Task: estimate the PET-OMAD-S (machine-learned potential) result for Y2CuAgSn in Amm2.
Answer: lowest optical phonon at the zone centre (negative if imaginary) 90.95 cm⁻¹

Q: What does DFT (r2SCAN) give for Mg2HgZnS4 in P3m1?
A: The lowest optical phonon at the zone centre (negative if imaginary) is 28.55 cm⁻¹.

Task: estimate the DFT (r2SCAN) result for SrCaHf$_{2}$N$_{4}$ in P4mm ((001) in-plane biaxial strain of +1.6%).
Answer: lowest optical phonon at the zone centre (negative if imaginary) -80.36 cm⁻¹, mean electronic relative permittivity 6.030 and long-wavelength refractive index (mean over directions) 2.455

Q: What does PET-OMAD-S+D3(BJ) (machine-learned potential) give for TiSiC2 in P63mc?
A: The lowest optical phonon at the zone centre (negative if imaginary) is 100.7 cm⁻¹, the mean lattice thermal conductivity at 300 K is 60.34 W/(m K), the lattice thermal conductivity across the c axis at 300 K is 76.68 W/(m K), the lattice thermal conductivity along the c axis at 300 K is 27.64 W/(m K) and the mean lattice thermal conductivity at 300 K with a single isotope of each element is 64.08 W/(m K).

Q: What does DFT (r2SCAN) give for Sn2PbSi5 in Cmm2 (remark: metallic, and in good metals electrons carry most of the heat; the lattice part leaves out scattering by electrons, so may be too high)?
A: The lowest optical phonon at the zone centre (negative if imaginary) is 48.20 cm⁻¹, the mean lattice thermal conductivity at 300 K is 17.19 W/(m K) and the mean lattice thermal conductivity at 300 K with a single isotope of each element is 17.91 W/(m K).

Task: estimate the vdW-DF2 result for SrMgZrPt$_{2}$ in I$\bar{4}$m2.
Answer: lowest optical phonon at the zone centre (negative if imaginary) 80.15 cm⁻¹

Task: estimate the DFT (r2SCAN) result for Cs3Ag3As2 in R-3m.
Answer: lowest optical phonon at the zone centre (negative if imaginary) 38.70 cm⁻¹, mean electronic relative permittivity 6.319 and long-wavelength refractive index (mean over directions) 2.514

Q: What does PET-MAD-S 1.6 (machine-learned potential) give for Ag$_{2}$Cu$_{2}$TiTe$_{4}$ in I$\bar{4}$2m ((001) in-plane biaxial strain of -0.75%)?
A: The lowest optical phonon at the zone centre (negative if imaginary) is 42.85 cm⁻¹.

Task: estimate the MACE-MPA-0 (machine-learned potential) result for Co$_{2}$Zn$_{2}$Si in P$\bar{3}$m1.
Answer: lowest optical phonon at the zone centre (negative if imaginary) 136.5 cm⁻¹

Task: estimate the DFT (r2SCAN) result for Ca$_{3}$MgCu$_{2}$ in P4/mmm ((100) in-plane biaxial strain of -0.5%).
Answer: lowest optical phonon at the zone centre (negative if imaginary) 71.12 cm⁻¹

Q: What does DFT-PBEsol give for CsSrBiBr$_{6}$ in P312 ((11$\bar{2}$0) in-plane biaxial strain of -0.8%)?
A: The lowest optical phonon at the zone centre (negative if imaginary) is 10.99 cm⁻¹, the mean electronic relative permittivity is 3.140 and the long-wavelength refractive index (mean over directions) is 1.772.

Q: What does DFT-PBEsol give for Nb$_{2}$Ti$_{3}$Mn in R$\bar{3}$m?
A: The lowest optical phonon at the zone centre (negative if imaginary) is 104.0 cm⁻¹.

Task: estimate the LDA+SOC result for Sr$_{2}$PtH$_{4}$ in I4/mmm ((001) in-plane biaxial strain of +2%).
Answer: lowest optical phonon at the zone centre (negative if imaginary) 85.33 cm⁻¹

Task: estimate the DFT (r2SCAN) result for HfIrGe$_{2}$ in P4/nmm.
Answer: lowest optical phonon at the zone centre (negative if imaginary) 82.10 cm⁻¹

Q: What does GFN1-xTB (tight binding) give for Nb7Ta in I4/mmm?
A: The lowest optical phonon at the zone centre (negative if imaginary) is 93.72 cm⁻¹.

Q: What does PET-OMAD-S (machine-learned potential) give for AuIn2Cu2Sb in R-3m?
A: The lowest optical phonon at the zone centre (negative if imaginary) is 59.27 cm⁻¹.